First-principles data

According to GGA-PBEsol, zinc iron antimonide (ZnFeSb) [P4/nmm, #129] has a ΔEf of -0.02 eV/atom.
At the HISS level, Pb6SSeTe4 [P3m1, #156] shows a calculated minimum direct band gap of 1.216 eV.
According to MACE-MPA-0 (machine-learned potential), BCu2GaS4 [I-42m, #121] (remark: without LO-TO splitting) has a top zone-centre optical mode of 539 1/cm.
According to r2SCAN+D3(BJ), cinnabar (HgS) has an average nearest-neighbor distance ⟨dNN⟩ of 2.388 Å, a c-axis lattice parameter of 9.555 Å and a minimum Hg–neighbor distance d_min of 2.388 Å. As measured, it has a = 4.16, c = 9.54 Å (cinnabar).
At the HSE level, SrGaB2S5O [P1] shows a ΔEf of -0.98 eV/atom.
At the EAM (force field) level, D03 AlCu3 (+2% [001] uniaxial strain) shows a softest optical mode frequency at q = 0 (negative if unstable) of 156.9 1/cm.
According to HSE, lutetium gallium nitride (LuGa2N3) [Imm2, #44] has a calculated minimum direct band gap of 3.283 eV.
According to AM05, strontium calcium nickel silicide (Sr2CaNi3Si6) [C2/m, #12] (remark: doubtful: it includes the strain energy of another functional's geometry) has a ΔEf of -0.60 eV/atom.
At the EV93 level, rubidium potassium telluride (RbKTe) [P4/nmm, #129] shows an effective mass of electrons of 0.30 m0.
According to HSE, SnGe12Si3 [P3m1] has a ΔEf of 0.04 eV/atom.
According to GGA-PBEsol, HfCdZn4 intermetallic [P4/mmm, #123] has a softest optical mode frequency at q = 0 (negative if unstable) of 59.32 1/cm.
According to GGA-PBEsol, Mg2ZnN2 [I4/mmm] (at 16 GPa) has a softest optical mode frequency at q = 0 (negative if unstable) of 157.0 1/cm.
According to GGA-PBEsol, barium strontium calcium selenide (BaSr2CaSe4) [Cmmm, #65] (remark: doubtful) has an effective mass of electrons of 0.39 m0.
At the PET-OMat-S (machine-learned potential) level, W2CoRh [Pmm2] shows a bulk modulus of 267 GPa.
At the HSE level, 15R-CSi [R3m, #160] (uniaxially strained by +1.6% along [11-20], zero transverse strain) (remark: without LO-TO splitting) shows a top zone-centre optical mode of 949 1/cm. In experiments on unstrained CSi (15R, R3m), the highest zone-centre phonon is 965 cm⁻¹ (Raman).
According to r²SCAN, NiAu2Zn [I-4m2] has an average volume per atom of 14.7 Å^3/atom.